Calculated properties

Q: What does PBEsol give for Co<sub>3</sub>Pt<sub>2</sub>Ni<sub>3</sub> (P-4m2)?
A: The cell parameter a is 3.616 angstrom and the unit-cell parameter c is 7.169 angstrom.

Task: estimate the r²SCAN result for V<sub>F</sub><sup>0</sup> in Fr<sub>2</sub>KAgF<sub>6</sub> (Fm-3m) (30-atom cell, from the pure elements).
Answer: defect formation energy 1.4 eV